Within r2SCAN+rVV10, Au3Sn2Sb2 [C2/m] is found to have an imaginary dielectric function ε_2 (interband only) at 3 eV of 12 and an imaginary dielectric function ε_2 (interband only) at 5 eV of 4.6.
ZnNiSc4 [#216] was studied in DFT (r2SCAN), where its size of the Zn NMR quadrupolar coupling C_Q equals 1.56 MHz and its highest zero-field quadrupole resonance frequency of the Zn nuclei equals 0.468 MHz.
Within DFT (r2SCAN), VTi8Sb2 [#71] is found to have a nearest-neighbour Ti–V distance of 2.41 Å, a shortest Ti–Ti distance of 2.73 Å and a nearest-neighbour Ti–Sb distance of 2.86 Å.
Within r2SCAN+rVV10, Pd3K2Se4 [#70] is found to have an EFG V_zz (K) of -0.88 ×10²¹ V/m², an asymmetry parameter of the electric field gradient at K of 0.87, a size of the K NMR quadrupolar coupling C_Q of 1.28 MHz, a highest zero-field quadrupole resonance frequency of the K nuclei of 0.715 MHz, an EFG V_zz (Se) of -3.20 ×10²¹ V/m² and an asymmetry parameter of the electric field gradient at Se of 0.87.